Compound, Symmetry, Case, Method, Remark, Result
C2Cl4N3P, Cmcm, -1% uniaxial strain along [001], PET-OMat-S+D3(BJ) (machine-learned potential), -, average volume per atom 19.4 Å3/atom
rhombohedral As₄Te₃, R3̄m, -, DFT (r2SCAN), -, ΔHf 0.06 eV/atom
tetragonal AuIn₄, I4₁/a, same cell size and shape as AuSn₄, DFT (r2SCAN), -, density of electronic states g(E) within roughly 0.2 eV on either side of the Fermi level 0.418 states/eV per atom
NiW3, Fm-3m, -, PET-OMat-S (machine-learned potential), without LO-TO splitting, highest-frequency Γ mode without LO–TO splitting 183 1/cm